First-principles data

1. I-4 Ti3Ge(100) on Cmcm ZrSi2(010): r2SCAN+rVV10 work of separation (WoS) 3.98 J m-2, closest atomic contact across the interface 2.49 Å, contact potential difference V_CPD -1.55 eV
2. CsCl-type SmRh(100) grown on tetragonal ThOSe(001): r2SCAN+rVV10 (remark: this method failed a lab check: work of separation) work of separation (WoS) 1.72 J m-2
3. bcc Ta(110) grown on tetragonal Ga₂AsP(100) [zincblende (110)]: r2SCAN+rVV10 (remark: this method failed a lab check: work of separation) work of separation (WoS) 2.96 J m-2
4. W(110)/CaWO₄(112): r2SCAN+rVV10 (remark: the interface didn't stay intact; this method failed a lab check: a work of adhesion's change between two substrates) interfacial cleavage energy 1.36 J m-2, interfacial work of adhesion (bounded above by 2γ of the metal) 1.36 J m-2, wetting angle θ 131 °
5. orthorhombic AlInN₂(010) [wurtzite (10-10)] grown on orthorhombic SrGd₂O₄(101): r2SCAN+rVV10 work of separation (WoS) 1.38 J m-2, closest atomic contact across the interface 2.16 Å, interface dipole potential 1.29 eV
6. Co(0001)/Ta₃N₅(011): r2SCAN+rVV10 (remark: this method failed its lab check) interfacial cleavage energy 2.09 J m-2, interfacial work of adhesion (bounded above by 2γ of the metal) 2.09 J m-2, wetting angle θ 100 °
7. I41/a BaAu2O4(112) on Fm-3m SrSe(100): r2SCAN+rVV10 work of separation (WoS) 1.34 J m-2, closest atomic contact across the interface 1.85 Å, interface dipole potential 1.04 eV
8. monoclinic ScNbO₄(110) grown on cubic PbSe(110): r2SCAN+rVV10 work of separation (WoS) 0.52 J m-2, closest atomic contact across the interface 2.38 Å, interface dipole potential -0.25 eV
9. P63/mmc Mg(10-11) on P21/m HfS3(001): r2SCAN+rVV10 (remark: this method failed a lab check: work of separation) work of separation (WoS) 1.21 J m-2
10. cubic Co₂MnGa(111) grown on orthorhombic HfTe₅(010): r2SCAN+rVV10 work of separation (WoS) 2.20 J m-2, closest atomic contact across the interface 2.48 Å, contact potential difference V_CPD -0.62 eV
11. cubic ScPt(110) grown on orthorhombic TiSi(210): r2SCAN+rVV10 work of separation (WoS) 2.62 J m-2, closest atomic contact across the interface 2.38 Å, contact potential difference V_CPD -0.81 eV
12. hexagonal BaNiO₃(101̄0) grown on orthorhombic SiS₂(100): r2SCAN+rVV10 work of separation (WoS) 0.16 J m-2, closest atomic contact across the interface 3.18 Å, interface dipole potential -0.13 eV
13. cubic YB₁₂(110) grown on pyrochlore Ca₂Nb₂O₇(110): r2SCAN+rVV10 (remark: this method failed a lab check: work of separation) work of separation (WoS) 1.38 J m-2
14. C49 ZrSi₂(010) grown on skutterudite IrAs₃(100): r2SCAN+rVV10 (remark: this method failed a lab check: work of separation) work of separation (WoS) 2.41 J m-2
15. P63/mmc SrAgP(10-10) on C2/c VS4(11-1): r2SCAN+rVV10 work of separation (WoS) 0.42 J m-2, closest atomic contact across the interface 2.64 Å, interface dipole potential -0.22 eV
16. trigonal HfS₂(0001) grown on 4H-CdBr₂(0001) [4H polytype]: r2SCAN+rVV10 work of separation (WoS) 0.22 J m-2, closest atomic contact across the interface 3.54 Å, interface dipole potential 0.09 eV
17. cubic LuS(100) grown on cubic MnS(100): r2SCAN+rVV10 (remark: this method failed a lab check: work of separation) work of separation (WoS) 1.35 J m-2
18. Fe(110)/Pt₂Si(101): r2SCAN+rVV10 interfacial cleavage energy 3.62 J m-2, interfacial work of adhesion (bounded above by 2γ of the metal) 3.62 J m-2, wetting angle θ 74 °, vertical distance across the interface 2.07 Å
19. Cmcm ZrSi(010) on I-4 Cu2ZnSnSe4(100): r2SCAN+rVV10 (remark: this method failed a lab check: work of separation) work of separation (WoS) 1.37 J m-2
20. B2 TbMg(100) grown on monoclinic In₂Ge₂O₇(110): r2SCAN+rVV10 (remark: this method failed a lab check: work of separation) work of separation (WoS) 4.10 J m-2
21. bcc Ta(100) grown on rutile IrO₂(110): r2SCAN+rVV10 work of separation (WoS) 5.58 J m-2, closest atomic contact across the interface 2.11 Å, contact potential difference V_CPD -1.68 eV
22. Pa-3 PtP2(110) on F-43m TbNiSb(110): r2SCAN+rVV10 work of separation (WoS) 2.26 J m-2, closest atomic contact across the interface 2.10 Å, interface dipole potential 1.38 eV
23. tetragonal AlInP₂(100) [zincblende (110)] grown on rhombohedral Ba₃Nb₂O₈(011̄5): r2SCAN+rVV10 work of separation (WoS) 1.35 J m-2, closest atomic contact across the interface 1.79 Å, interface dipole potential 1.40 eV
24. SnSe(010) (Cmcm) grown on orthorhombic ScAlN₂(010) [wurtzite (10-10)]: r2SCAN+rVV10 work of separation (WoS) 1.22 J m-2, closest atomic contact across the interface 2.15 Å, interface dipole potential 1.66 eV
25. cubic MgRh₂O₄(111) grown on orthorhombic ZnSiN₂(100): r2SCAN+rVV10 work of separation (WoS) 2.67 J m-2, closest atomic contact across the interface 1.71 Å, interface dipole potential -1.74 eV
26. hexagonal NbN(101̄1) grown on tetragonal TiGa₃(001): r2SCAN+rVV10 work of separation (WoS) 3.61 J m-2, closest atomic contact across the interface 2.23 Å, contact potential difference V_CPD -0.76 eV
27. cubic FeNi₃(100) grown on wolframite InNbO₄(010): r2SCAN+rVV10 (remark: this method failed a lab check: work of separation) work of separation (WoS) 2.12 J m-2
28. Pm-3m TiTc(100) on P42/mnm GeO2(100): r2SCAN+rVV10 (remark: this method failed a lab check: work of separation) work of separation (WoS) 3.56 J m-2
29. CsCl-type PrHg(110) grown on rhombohedral SrSn₂As₂(0001): r2SCAN+rVV10 work of separation (WoS) 1.09 J m-2, closest atomic contact across the interface 2.85 Å, contact potential difference V_CPD -0.52 eV
30. Nb(110)/polar orthorhombic hafnia-structured HfO₂(210): r2SCAN+rVV10 (remark: this method failed a lab check: a work of adhesion's change between two substrates) interfacial cleavage energy 1.73 J m-2, interfacial work of adhesion (bounded above by 2γ of the metal) 1.73 J m-2, wetting angle θ 108 °
31. Ia-3d Y3Al5O12(100) on Fm-3m CaSe(100): r2SCAN+rVV10 work of separation (WoS) 0.93 J m-2, closest atomic contact across the interface 2.14 Å, interface dipole potential -0.06 eV
32. Bi(0001)/Mo-terminated MoB₂(0001): r2SCAN+rVV10 interfacial cleavage energy 1.93 J m-2, interfacial work of adhesion (bounded above by 2γ of the metal) 0.62 J m-2, wetting angle θ 0 °, vertical distance across the interface 2.34 Å